InPtLu in #216 by r²SCAN → volume 23.5 Å³/atom
ScCr2B4 in Immm by r²SCAN → shear modulus G 192 GPa, Young's modulus (Y) 419 GPa
MoCa<sub>3</sub>O<sub>6</sub> in #14 by r²SCAN → volume 12.8 Å³/atom
SbI<sub>3</sub>Cl<sub>6</sub> in #59 by HSEsol → calculated lowest direct bandgap 2.22 eV, calculated fundamental gap including spin–orbit effects 2.10 eV, crystal density 2.42 g/cc, decomposition energy ΔE<sub>d</sub> (compound minus competing phases) 28 meV atom⁻¹
Al<sub>2</sub>YbO<sub>4</sub>Cl in #123 by the free ion's multiplets → effective paramagnetic moment μ<sub>eff</sub> of the isolated f-electron ion at 300 K 4.5 Bohr magnetons
LuAP (LuAP) by r2SCAN, at 300 K with vibrations → mean atomic volume at T = 300 K (r²SCAN, lattice vibrations included) 10.03 Å³/atom
Fe<sub>3</sub>Y<sub>4</sub>O<sub>12</sub> in #2 by r2SCAN+U → crystal density 5.37 g/cc, decomposition energy ΔE<sub>d</sub> (compound minus competing phases) 47 meV atom⁻¹
MnNbSb in #216 by r²SCAN → largest atomic magnetic moment 2.16 Bohr magnetons, magnetization 0.21 T, magnitude of the spin polarisation of the Fermi-level density of states 100 %
cubic rubidium hexabromostannate by an optimally tuned hybrid (PBE-based) → tuned amount of Fock exchange in the short range 40.9 %, Wannier function spread (tuning orbital) 1.74 Å²
gamma-MoBi<sub>2</sub>O<sub>6</sub> by r2SCANh → formation enthalpy -1.70 eV per atom
ThYCe<sub>6</sub> in #107, no spin by r²SCAN → B<sub>0</sub> 36 GPa
HgAcRbTe<sub>3</sub> in #63 by r²SCAN → formation enthalpy -1.26 eV per atom
B2 AlPd in #221, (110) slab by r²SCAN → surface energy per unit area 1.33 J m-2
BaGa2SiTe6 in P1 by HSEsol → calculated lowest direct bandgap 2.10 eV, crystal density 5.43 g/cc, decomposition energy ΔE<sub>d</sub> (compound minus competing phases) 18 meV atom⁻¹
CaSrSeS in #99 by vdW-DF-cx → crystal density 3.77 g/cc
LaNaK<sub>2</sub>As<sub>2</sub> in #72 by r²SCAN → formation enthalpy -0.89 eV per atom
Co<sub>2</sub>PO<sub>4</sub>F in #141 by r2SCAN+U+rVV10 → volume 11.3 Å³/atom
MoEu<sub>2</sub>O<sub>6</sub> in #121 by r²SCAN → formation enthalpy -2.73 eV per atom
SnSr<sub>5</sub>Br<sub>6</sub> in #12 by r2SCAN+rVV10 → crystal density 3.73 g/cc, decomposition energy ΔE<sub>d</sub> (compound minus competing phases) 71 meV atom⁻¹, E<sub>coh</sub> 3.78 eV per atom
WK<sub>2</sub>F<sub>7</sub> in #4 by r2SCAN+U (remark: the magnetic order is undecided) → net spin moment 0.10 μB per atom
Co<sub>2</sub>P<sub>3</sub>O<sub>10</sub> in #4 by r2SCAN+U → largest atomic magnetic moment 2.98 Bohr magnetons, magnetization 0.00 T, magnetic energy difference ΔE = E<sub>other</sub> − E<sub>FM</sub> (lowest-energy other order) -7 meV per magnetic atom
BaO<sub>2</sub> (barium peroxide) in #63 by r2SCAN+rVV10 → formation enthalpy -2.10 eV per atom; vs measured: BaO2 (I4/mmm): formation enthalpy -2.0847 eV/atom
HgRb<sub>4</sub>Cl<sub>6</sub> in #229 by r2SCAN+rVV10 → calculated VBM–CBM gap 2.90 eV
AuAgCs<sub>2</sub>S<sub>2</sub> in #51 by HSE06 → calculated lowest direct bandgap 2.82 eV